Computed values

- clean Ru(0001), band of the C-H stretch of CH3 bonded to N (the higher in wavenumber of 2 such; 2 modes per cell) at the reacting site before the step NMe2* + H* → HNMe2 (earlier: HNMe2 dissociates at a bond to H), 1.0 nm² surface cell: PBEsol (remark: not checked against measurements) per-cell infrared absorption intensity for light polarized normal to the surface 36 km/mol